DFT results

InGaZnO4 (amorphous), O atom (bonded to 3 In; 3.03 Å from the defect) at an O vacancy holding one H (charge +1; as H on metal; the missing O was bonded to 2 Ga and 1 Zn; nearest metals Ga at 1.8 Å, Zn at 2.0 Å, Ga at 2.8 Å, In at 2.9 Å and In at 3.4 Å) by r²SCAN (remark: such values missed their lab check; a learned potential made the glass; includes a lasting rearrangement of the glass) -> ¹⁷O NMR quadrupolar coupling parameter C_Q 6.01 MHz, asymmetry parameter η of the electric field gradient tensor 0.20